Simulation summary

| Formula | System | Method | Remark | Initial-state ΔBE(O 1s) vs. the O mean in the defect-free film [eV] | O 1s binding energy shift in the initial-state approximation, relative to the same atom without the defect [eV] |
|---|---|---|---|---|---|
| low-density a-InGaZnO₄ (ρ = 5.24 g/cm³) | O atom (bonded to 2 In and 1 Ga; 2.17 Å from the defect) at interstitial H (charge +1; as a hydroxyl; nearest metals In at 2.4 Å, In at 2.6 Å, Ga at 2.9 Å, Ga at 3.0 Å and Zn at 3.2 Å) | r²SCAN | not checked against measurements; a learned potential made the glass; without the cell's charged background, about 0.2 eV higher per unit of positive charge; with the core hole its sign may differ | -0.39 | 0.11 |